DFT results

According to DFT-PBEsol, rhombohedral bismuth ferrite (-2% strain applied along the [0001] axis) has an average lateral strain of 0.361 %.

At the DFT-PBE level, Li2TaNbO6 (R-3) (+1.5% strain applied along the [1-100] axis) shows an average lateral strain of -0.320 %.

At the DFT-PBEsol level, Al2NP (R3m) (+1% strain applied along the [1-100] axis) shows an average lateral strain of -0.279 %.

According to DFT-r2SCAN, Ti5NbN6 (P-3m1) (+1.5% strain applied along the [1-100] axis) has an average lateral strain of -0.380 %.

At the DFT-PBEsol level, K6ZnS4 (P63mc) (-1.5% strain applied along the [11-20] axis) shows an average lateral strain of 0.459 %.

At the DFT-r2SCAN level, NiAs-type PtSn (P63/mmc) (-1.5% strain applied along the [0001] axis) shows an average lateral strain of 0.427 %.

At the DFT-PBEsol level, sodium lanthanum titanate (P4/mmm) (+1.6% strain applied along the [110] axis) shows an average lateral strain of -0.411 %.

At the DFT-r2SCAN level, Ba2ZrTiO6 (P4/mmm) (+2% uniaxial strain along [001]) shows an average lateral strain of -0.451 %.

According to DFT-PBE, Cd5HgZn2Se8 (P3m1) (+2% strain applied along the [0001] axis) has an average lateral strain of -0.588 %.

According to PBE+D3(BJ), stage-2 lithiated graphite (LiC12) (+2.4% strain applied along the [1-100] axis) has an average lateral strain of 0.019 %.

According to DFT-PBE, InGa3N4 (P3m1) (-1.6% strain applied along the [0001] axis) has an average lateral strain of 0.364 %.

At the DFT-PBEsol level, Mg2Cd3Zn3O8 (P3m1) (-1.2% uniaxial strain along [0001]) shows an average lateral strain of 0.483 %.

According to DFT-PBE, MnOsPtGa (R3m) (+4.5% uniaxial strain along [0001]) has an average lateral strain of -1.142 %.

At the DFT-PBEsol level, Sr2TiRuO6 (I4/m) (-1.5% strain applied along the [001] axis) shows an average lateral strain of 0.438 %.

At the DFT-r2SCAN level, AgInSn2 (P-6m2) (-1% strain applied along the [11-20] axis) shows an average lateral strain of 0.992 %.

At the DFT-PBE level, In3Ga2P4As (R3m) (+0.75% strain applied along the [0001] axis) shows an average lateral strain of -0.150 %.